Calculated properties

compound & symmetry & theory & magnetic moment per atom [Bohr magnetons per atom] \\
\hline
OsMn3Sc2 & P63/mmc & DFT (r2SCAN) & 0.00 \\
Zn11Pd6Ba2 & R-3m & DFT (r2SCAN) & 0.00 \\
CrBa2O4 & P21/m & DFT (PBE) & 0.00 \\
Ga2Ni3Sc3Si & P-62m & DFT (r2SCAN) & 0.00 \\
NiCsF4 & P4/mmm & r2SCAN+U & 0.00 \\
RbCdSb & P63/mmc & r2SCAN+rVV10 & 0.00 \\
Zr2AlLiS6 & P-31m & r2SCAN+rVV10 & 0.00 \\
Y3SiBi2 & Cmcm & DFT (r2SCAN) & 0.00 \\
MgRb2SiS4 & I-42m & r2SCAN+rVV10 & 0.00 \\
Al2CdSiAs4 & I-42m & DFT (PBE) & 0.00 \\
ZrBe2Mg2N4 & R-3m & DFT (r2SCAN) & 0.00 \\
Th5GdCe2 & I4mm & DFT (r2SCAN) & 0.00 \\